First-principles data

With r2SCAN, we obtain for manganese distannide (I4/mcm) a closest Mn–Mn contact distance of 2.79 Å and a distance between the nearest manganese and tin atoms of 2.87 Å.

Calculations on NbV2 (P6_3/mmc) with r2SCAN yield a closest V–V contact distance of 2.51 Å and a distance between the nearest niobium and vanadium atoms of 2.90 Å.

Calculations on Sr2RhIrN2 (Pmmm) with r2SCAN yield a distance between the nearest iridium and nitrogen atoms of 1.87 Å, a distance between the nearest rhodium and nitrogen atoms of 1.89 Å and a distance between the nearest strontium and nitrogen atoms of 2.70 Å.

With r2SCAN, we obtain for Mg4Ag3Ga2 (C2/m) a distance between the nearest silver and gallium atoms of 2.80 Å and a distance between the nearest magnesium and silver atoms of 2.82 Å.

With r²SCAN+U, we obtain for monoclinic lithium hexafluorovanadate(III) a distance between the nearest lithium and fluorine atoms of 1.83 Å and a distance between the nearest vanadium and fluorine atoms of 1.91 Å.

Calculations on Y3Co4Si4 (Immm) with r2SCAN yield a distance between the nearest cobalt and silicon atoms of 2.27 Å, a distance between the nearest yttrium and cobalt atoms of 2.99 Å and a distance between the nearest yttrium and silicon atoms of 2.99 Å.

With r²SCAN+U, we obtain for MnV3Sb2(PO4)6 (P1) a distance between the nearest phosphorus and oxygen atoms of 1.50 Å, a distance between the nearest vanadium and oxygen atoms of 1.79 Å, a distance between the nearest manganese and oxygen atoms of 2.02 Å and a distance between the nearest antimony and oxygen atoms of 2.05 Å.

Calculations on CaAsO2Br (P2_1/m) with r2SCAN yield a distance between the nearest arsenic and oxygen atoms of 1.77 Å, a distance between the nearest calcium and oxygen atoms of 2.34 Å and a distance between the nearest calcium and bromine atoms of 2.94 Å.

Calculations on K2LiTiBr6 (P2_1/c) with r²SCAN+U+rVV10 yield a distance between the nearest titanium and bromine atoms of 2.58 Å, a distance between the nearest lithium and bromine atoms of 2.72 Å and a distance between the nearest potassium and bromine atoms of 3.24 Å.

With r2SCAN, we obtain for Na2MgZrSe4 (P2/m) a distance between the nearest zirconium and selenium atoms of 2.69 Å, a distance between the nearest magnesium and selenium atoms of 2.73 Å and a distance between the nearest sodium and selenium atoms of 2.93 Å.

Calculations on TiTaW (P3m1) with r2SCAN yield a distance between the nearest tantalum and tungsten atoms of 2.75 Å and a distance between the nearest titanium and tungsten atoms of 2.76 Å.

With r2SCAN, we obtain for NiCu5 (Amm2) a closest Cu–Cu contact distance of 2.48 Å and a distance between the nearest nickel and copper atoms of 2.48 Å.

With r2SCAN, we obtain for ZrNbNiP (P2_1/m) a distance between the nearest nickel and phosphorus atoms of 2.24 Å, a distance between the nearest niobium and nickel atoms of 2.58 Å and a distance between the nearest zirconium and nickel atoms of 2.68 Å.

Calculations on Nb4Ru5Zn (P4/mmm) with r2SCAN yield a distance between the nearest niobium and ruthenium atoms of 2.63 Å and a distance between the nearest ruthenium and zinc atoms of 2.69 Å.

With r²SCAN+rVV10, we obtain for RbKPbBr4 (I4mm) a distance between the nearest lead and bromine atoms of 2.91 Å, a distance between the nearest potassium and bromine atoms of 3.17 Å and a distance between the nearest rubidium and bromine atoms of 3.27 Å.

With r²SCAN+U+rVV10, we obtain for Cs3TlMn2Cl8 (P-3m1) a distance between the nearest manganese and chlorine atoms of 2.30 Å, a distance between the nearest thallium and chlorine atoms of 3.01 Å and a distance between the nearest cesium and chlorine atoms of 3.29 Å.

Calculations on CoZnIn (Pmmm) with r2SCAN yield a distance between the nearest cobalt and zinc atoms of 2.50 Å and a distance between the nearest cobalt and indium atoms of 2.61 Å.

Calculations on C12H12Cl4N2Pt (P-1) with r²SCAN+rVV10 yield a distance between the nearest nitrogen and hydrogen atoms of 1.03 Å, a distance between the nearest hydrogen and carbon atoms of 1.08 Å, a closest C–C contact distance of 1.35 Å, a distance between the nearest hydrogen and chlorine atoms of 2.29 Å and a distance between the nearest platinum and chlorine atoms of 2.31 Å.

With r2SCAN, we obtain for La2Mg2Ag9In (C222) a closest Ag–Ag contact distance of 2.77 Å, a distance between the nearest magnesium and silver atoms of 2.79 Å, a distance between the nearest magnesium and indium atoms of 2.79 Å and a distance between the nearest lanthanum and silver atoms of 3.11 Å.

Calculations on Sr2MnTe3 (Pnma) with r²SCAN+rVV10 yield a distance between the nearest manganese and tellurium atoms of 2.69 Å and a distance between the nearest strontium and tellurium atoms of 3.28 Å.

Calculations on SrCoGe2 (R-3m) with r2SCAN yield a distance between the nearest cobalt and germanium atoms of 2.44 Å and a distance between the nearest strontium and germanium atoms of 3.16 Å.

With r2SCAN, we obtain for Hf4Cu2In5 (P2/m) a closest Cu–Cu contact distance of 2.55 Å, a distance between the nearest hafnium and copper atoms of 2.69 Å, a distance between the nearest copper and indium atoms of 2.78 Å and a closest In–In contact distance of 2.95 Å.

With r²SCAN+rVV10, we obtain for C15H13BrCl2N2O3 (P-1) a distance between the nearest hydrogen and nitrogen atoms of 1.02 Å, a distance between the nearest hydrogen and oxygen atoms of 1.05 Å, a distance between the nearest carbon and hydrogen atoms of 1.08 Å, a distance between the nearest carbon and oxygen atoms of 1.22 Å, a distance between the nearest carbon and nitrogen atoms of 1.34 Å and a closest C–C contact distance of 1.38 Å.

With r2SCAN, we obtain for SnTa4Se8 (P63/mmc) a distance between the nearest tantalum and selenium atoms of 2.57 Å and a distance between the nearest tin and selenium atoms of 2.96 Å.

With r2SCAN, we obtain for CuAg2Zn4 (P1) a distance between the nearest copper and zinc atoms of 2.42 Å, a closest Zn–Zn contact distance of 2.59 Å and a distance between the nearest silver and zinc atoms of 2.61 Å.

Calculations on Y2NiIr3 (R-3m) with r2SCAN yield a distance between the nearest nickel and iridium atoms of 2.58 Å and a distance between the nearest yttrium and iridium atoms of 2.99 Å.

Calculations on C8H8Cl2O6 (P2_1/c) with r²SCAN+rVV10 yield a distance between the nearest hydrogen and oxygen atoms of 0.97 Å, a distance between the nearest carbon and hydrogen atoms of 1.08 Å, a distance between the nearest carbon and oxygen atoms of 1.23 Å, a closest C–C contact distance of 1.39 Å and a distance between the nearest carbon and chlorine atoms of 1.73 Å.

Calculations on Fe2Ni (Pnma) with r2SCAN yield a distance between the nearest iron and nickel atoms of 2.45 Å and a closest Fe–Fe contact distance of 2.47 Å.

Calculations on CePu2PN5 (I4/mcm) with r2SCAN yield a distance between the nearest phosphorus and nitrogen atoms of 1.65 Å, a distance between the nearest plutonium and nitrogen atoms of 2.37 Å and a distance between the nearest cerium and nitrogen atoms of 2.69 Å.

With r2SCAN, we obtain for Sc3MgC (P6_3/mmc) a distance between the nearest scandium and carbon atoms of 2.24 Å and a distance between the nearest scandium and magnesium atoms of 3.27 Å.

With r2SCAN, we obtain for Sc2Zn5Sn (Cmcm) a closest Zn–Zn contact distance of 2.44 Å, a distance between the nearest zinc and tin atoms of 2.57 Å, a distance between the nearest scandium and zinc atoms of 2.90 Å and a distance between the nearest scandium and tin atoms of 3.10 Å.

Calculations on BaYAl (Cmcm) with r²SCAN+rVV10 yield a closest Al–Al contact distance of 2.68 Å, a distance between the nearest yttrium and aluminum atoms of 3.10 Å and a distance between the nearest barium and aluminum atoms of 3.55 Å.